DFT results

glassy SnO2-Al2O3-In2O3-Ga2O3 (molar ratio 45:19.4:18.6:17.1)
functional: r2SCAN+rVV10
remark: a learned potential made the glass; this method failed its lab check; its conductivities tend to be low
Allen-Feldman thermal conductivity (600 K): 0.979 W/(m K)